First-principles data

At the DFT (r2SCAN) level, Na4InIr3S8 (R-3m) shows an electron mass (in the ab plane) of 0.40 m_e and an electron mass (along c) of 0.87 m_e.

At the r2SCAN+U+rVV10 level, MnSb2F8 (C2/m) shows an electron mass (normal to the ab plane) of 0.56 m_e, an electron mass (along a) of 1.8 m_e and an electron mass (along b) of 2.0 m_e.

At the r2SCAN+rVV10 level, YInGeS4 (P21) shows an electron mass (along [10−1]) of 0.53 m_e, an electron mass (along b) of 0.78 m_e and an electron mass (at 15° from [101]) of 3.5 m_e.

According to r2SCAN+U, BaNiF5 (P212121) has an electron mass (along c) of 16 m_e and an electron mass (along b) of 32 m_e.

At the r2SCAN+rVV10 level, Cs2KSn2Cl7 (I4/mmm) shows an electron mass (in the ab plane) of 0.25 m_e and an electron mass (along c) of 8.4 m_e.

At the r2SCAN+rVV10 level, Fr4PoS (P4/mmm) shows an electron mass (in the ab plane) of 0.27 m_e and an electron mass (along c) of 0.26 m_e.

According to r2SCAN+rVV10, Tl2PuI4Br2 (C2/m) has an electron mass (at 3° from a) of 3.6 m_e, an electron mass (along b) of 9.6 m_e and an electron mass (at 3° from the normal to the ab plane) of 46 m_e.

According to DFT (r2SCAN), SrWO4 (Cmc21) has an electron mass (along a) of 0.92 m_e, an electron mass (along c) of 1.5 m_e and an electron mass (along b) of 2.1 m_e.

At the DFT (r2SCAN) level, Cs2NaGaF6 (R-3m) shows an electron mass (in the ab plane) of 0.51 m_e and an electron mass (along c) of 0.50 m_e.

At the r2SCAN+rVV10 level, TlGa3I4 (Cmmm) shows an electron mass (along a) of 0.27 m_e, an electron mass (along c) of 0.31 m_e and an electron mass (along b) of 0.36 m_e.

At the r2SCAN+rVV10 level, Ba6N3H2I (P-3m1) shows an electron mass (in the ab plane) of 0.76 m_e and an electron mass (along c) of 1.2 m_e.

According to r2SCAN+rVV10, Ag2AuPSe4 (I-4) has an electron mass (in the ab plane) of 0.057 m_e and an electron mass (along c) of 0.092 m_e.